Simulation summary

Q: What does PBEsol on HSE06 geometries give for interstitial H (charge +1; 2.8 Å into the amorphous SiO2 from the interface; nearest its centre are H at 0.0 Å, O at 1.0 Å and Si at 2.3 Å) in a stack of bilayer model 2 of a-SiO2 on top of a-InGaZnO4 (remark: atoms' shifts narrowly missed their lab check; one small model of the interface)?
A: The defect-induced O 1s BE shift in the initial-state approximation (one atom, 3.6 Å from the defect center) is 0.46 eV, the defect-induced O 1s BE shift in the initial-state approximation (one atom, 3.7 Å from the defect center) is 0.43 eV, the defect-induced Si 2p BE shift in the initial-state approximation (one atom, 3.8 Å from the defect center) is 0.56 eV and the defect-induced O 1s BE shift in the initial-state approximation (one atom, 3.8 Å from the defect center) is 0.57 eV.

Q: What does transition-state theory on rev-vdW-DF2//r2SCAN+rVV10 give for the etch step (*Ge)2(*GeBr)GeBr + H2O(g) + H2O(g) → (*Ge)2(*GeBr)Ge(OH) + HBr(g) + H2O(g) (H2O replacing Br, with a second H2O as the proton's relay) on Br-Ge(100) surface (2×1, 1 Br on each dimer atom) (cell area 1.28 nm²) (remark: r2SCAN+rVV10 missed its lab check on barriers; the products lie above the transition state; the saddle may be that of another motion)?
A: The log10(k/s⁻¹) for barrier crossing from the adsorbed state at 25 °C is -5.1, the log10(k/s⁻¹) for barrier crossing from the adsorbed state at 250 °C is 1.8 and the log10(k/s⁻¹) for barrier crossing from the adsorbed state at 600 °C is 5.4.

Q: What does HSE06 on r2SCAN geometries give for an O atom (bonded to 4 Zn; 2.67 Å from the defect) at interstitial H (charge -1; as H on metal; nearest metals Zn at 1.7 Å, Zn at 1.7 Å, Zn at 1.9 Å, Zn at 3.1 Å and Zn at 3.2 Å) in amorphous In-Zn oxide (In:Zn = 1:5) (remark: such values missed their lab check; a learned potential made the glass; usually not the lowest form at this charge)?
A: The ¹⁷O quadrupole coupling C_Q (eQV_zz/h) is -2.24 MHz.

Q: What does RPBE give for a C dangling bond (backed by three C) near the SiO2/diamond(111) interface (0.7 Å into the diamond from interface 1, total charge 0, reaction: C• + H2 → C-H + H) (remark: one path at one site in one model; not checked against measurements)?
A: The energy of the initial state with respect to the neutral dangling bond plus free H2 is 0.33 eV, the ETS relative to neutral DB + H2(g) is 0.91 eV and the reaction energy from isolated reactants to isolated products is 0.29 eV.

Q: What does PBEsol on rescaled r2SCAN geometries give for a freestanding 5.06 nm thick membrane with (110) surface orientation, made of nickel monoaluminide (NiAl) (Pm-3m, No. 221) (25-atomic-layer-thick film) (remark: this method missed its lab check on elements' work functions)?
A: The Φ is 4.85 eV.

Q: What does transition-state theory on RPBE with r2SCAN+rVV10's prefactor give for a single Rh adatom at a triangular-microfacet step edge (B step) on the (111) face of Ir (remark: the same calculation in r2SCAN+rVV10 missed its lab check on barriers)?
A: The edge-diffusion jump rate per path along the base of the step at 25 °C is 33 s⁻¹, the edge-diffusion jump rate per path along the base of the step at 100 °C is 4400 s⁻¹, the edge-diffusion jump rate per path along the base of the step at 250 °C is 1.2e+06 s⁻¹ and the edge-diffusion jump rate per path along the base of the step at 400 °C is 2.5e+07 s⁻¹.

Task: estimate the HSE06 result for the complex formed by an Y substitutional on Hf and an interstitial Cu atom in monoclinic hafnium oxide (most stable geometry for each charge state) (remark: not checked against measurements).
Answer: hydrostatic strain-induced shift in formation energy for charge state q = 0 at ΔV/V = -1.5% 208 meV, hydrostatic strain-induced shift in formation energy for charge state q = 0 at ΔV/V = +1.5% -234 meV, ΔE_form (-2% biaxial strain, (001) plane, q = 0) 476 meV, ΔE_form (+2% biaxial strain, (001) plane, q = 0) -503 meV, formation energy relative to the unstrained crystal at -1% strain under [100] uniaxial stress, defect charge 0 76 meV and formation energy relative to the unstrained crystal at +1% strain under [100] uniaxial stress, defect charge 0 -82 meV

Task: estimate the PBE0-D3(BJ)//ωB97X-D3(BJ) result for the exit-channel complex of the gas-phase WO2(C2H5)Cl + Zn(C2H5)2 → WO2(C2H5)2 + Zn(C2H5)Cl ligand exchange (calculated as a singlet) (remark: not checked against measurements).
Answer: enthalpy relative to the separated reactants at 298 K -107.3 kJ mol⁻¹

Q: What does r²SCAN give for a Zn atom (bonded to 5 O; 2.60 Å from the defect) at interstitial H (charge +1; as a hydroxyl; nearest metals Zn at 2.4 Å, Zn at 2.5 Å, Zn at 2.6 Å, Zn at 2.8 Å and Zn at 2.8 Å) in amorphous Ga-Zn-O with Ga:Zn = 1:5 (remark: such values missed their lab check; a learned potential made the glass)?
A: The C_Q (e²qQ/h) of ⁶⁷Zn is 15.6 MHz and the quadrupole asymmetry parameter η is 0.42.

Q: What does r2SCAN with semicore states give for an O atom (bonded to 3 Ga at 1.83 to 1.97 Å) (the higher in coupling of 2 such) in amorphous In-Ga-Zn-O (In:Ga:Zn = 1:4:1) (pristine, quenched model 7) (remark: such values missed their lab check; a learned potential made the glass)?
A: The ¹⁷O quadrupole coupling C_Q (eQV_zz/h) is 5.54 MHz.

Task: estimate the r²SCAN result for the complex formed by a Be substitutional on Ga and a Sn substitutional on Ga in β-gallium oxide (C2/m, No. 12) (Ga site (4 × O, 1.84–1.87 Å) + Ga site (6 × O, 1.94–2.08 Å), q = 0) (remark: such values missed their lab check).
Answer: initial-state O 1s core-level binding energy shift relative to the pristine crystal for an atom 1.0 Å from the defect center -0.30 eV, initial-state O 1s core-level binding energy shift relative to the pristine crystal for an atom 2.2 Å from the defect center -0.68 eV, O 1s binding-energy shift from the defect-free crystal in the initial-state approximation (average of 2 atoms 2.3 Å from the defect center) 0.43 eV, O 1s binding-energy shift from the defect-free crystal in the initial-state approximation (average of 2 atoms 2.8 Å from the defect center) -0.67 eV, O 1s binding-energy shift from the defect-free crystal in the initial-state approximation (average of 2 atoms 3.0 Å from the defect center) 0.35 eV and initial-state O 1s core-level binding energy shift relative to the pristine crystal for an atom 3.7 Å from the defect center 0.39 eV

Q: What does r²SCAN give for an O atom (neighbours Ga at 1.84 Å (which has 4 O), Ga at 1.86 Å (4 O), Zn at 2.01 Å (5 O)) in amorphous In-Ga-Zn-O (In:Ga:Zn = 2:3:1) (pristine, quenched model 3) (remark: not checked against measurements; a learned potential made the glass)?
A: The initial-state O 1s core-level shift (CLS) from the mean O binding energy in the defect-free film is -0.14 eV.